First-principles data

Formula, Space group, Theory, Result
monoclinic Cs2Cu3VF12, C2/m, r2SCAN+U, NV (300 K) 6.9e+20 per cm³; splitting between the top valence band and the next same-spin band 0.10 eV; energy separation between the spin-up and spin-down valence-band maxima 0.08 eV
C8H6O5Pb, P21/c, r2SCAN+rVV10 shifted to the HSE06 gap, RI (long-wavelength limit) 1.88; ε∞ 3.54; refractive index at a wavelength of 589 nm 1.94; birefringence Δn at long wavelengths 0.316; birefringence at 589 nm 0.374; Abbe number Vd 19
tetragonal YbSn, P4/mmm, r2SCAN, electric field gradient Vzz at Sn -21.8 ×10²¹ V/m²; EFG asymmetry (Sn) 0.00
tetragonal BaRu2Sn2B, P4/mmm, r2SCAN, dNN(Ru–B) 2.15 Å; dNN(Ru–Sn) 2.70 Å; dNN(Ba–B) 3.34 Å
tetragonal KPt4B4, I4/m, r2SCAN, "ε′(633 nm) 4.2; optical dielectric constant (imaginary part, 633 nm) 13"
tetragonal Li2BeI4, I-42m, r2SCAN shifted to the HSE06 gap+SOC, direct-transition absorption onset at α = 1 × 10⁴ cm⁻¹ 5.37 eV; theoretical energy difference ΔE (absorption onset minus band gap) 0.38 eV; direct-transition absorption onset at α = 10 × 10⁴ cm⁻¹ 5.74 eV; direct optical absorption coefficient α at λ = 589 nm 0.00 per μm; theoretical maximum power conversion efficiency of a 0.5 μm thick solar cell from direct absorption 0.0 %
Cu2CrTi3S8, R-3m, r2SCAN, number of electrons in occupied 3p states per S atom 4.7; EF-referenced center of mass of the occupied S 3p partial DOS -4.09 eV
tetragonal SrLaBi, I4/mmm, r2SCAN+rVV10, volume per atom 36 Å³/atom
BaMg2AgZn, I4mm, r2SCAN, volume per atom 26 Å³/atom
Ta4AlGe, P4/mcc, r2SCAN, electronic density of states N(EF) with SO coupling 0.57 per eV per atom
orthorhombic SrRu2Ge3, Cmcm, r2SCAN, "ε′(633 nm) -2.1; optical dielectric constant (imaginary part, 633 nm) 13"
triclinic Sr3Ge2B6O16, P-1, r2SCAN, elastic stiffness constant C11 181 GPa; elastic stiffness constant C12 53.3 GPa; elastic stiffness constant C13 57.9 GPa; elastic stiffness constant C22 139 GPa; elastic stiffness constant C23 50.2 GPa; elastic stiffness constant C33 203 GPa
LiCuU2O2Se2, P-4m2, r2SCAN, average net Bader charge per Li atom 0.87 e; average net Bader charge per Cu atom 0.24 e; average net Bader charge per U atom 2.06 e; average net Bader charge per O atom -1.35 e; average net Bader charge per Se atom -1.26 e
orthorhombic Sc5TiNi6, Immm, r2SCAN, number of electrons in occupied 3d states per Sc atom 2.0; EF-referenced center of mass of the occupied Sc 3d partial DOS -2.24 eV; number of electrons in occupied 3d states per Ti atom 2.9; EF-referenced center of mass of the occupied Ti 3d partial DOS -2.30 eV; number of electrons in occupied 3d states per Ni atom 8.9; EF-referenced center of mass of the occupied Ni 3d partial DOS -2.19 eV
triclinic C11H17N5S2, P-1, r2SCAN+rVV10, electron band mass 10.00 m₀
monoclinic Rb3Ge2Br7, P21/c, r2SCAN+rVV10, conduction-band effective mass at 8° from [101] 0.35 m₀; me* (22° from [100]) 1.8 m₀; electron effective mass me* along the b direction 7.9 m₀